## Sr3Ir (space group Cmcm)
optB86b-vdW results
volume per atom: 34.9 Å³/atom

## Sr₃Ge₂P₂ (space group P2₁/m)
r²SCAN+rVV10 results
volume per atom: 29.8 Å³/atom

## Au₂Pd₇O₁₀ (space group I4₁)
r²SCAN results
volume per atom: 13.1 Å³/atom

## Ti4Ir3 (space group I4/mmm)
r²SCAN results
volume per atom: 15.1 Å³/atom

## Cu₈Li₄GeSi₃ (space group Pm-3m)
r²SCAN results
volume per atom: 11.8 Å³/atom

## As₂TeSe₂ (space group R-3m)
r²SCAN+D4 results
volume per atom: 24.8 Å³/atom

## Bi₂Al₉CaSb₇Te (space group R3m)
r²SCAN results
volume per atom: 30.4 Å³/atom

## BiY₆Ca₂Se₇ (space group Fm-3m)
r²SCAN results
volume per atom: 25.3 Å³/atom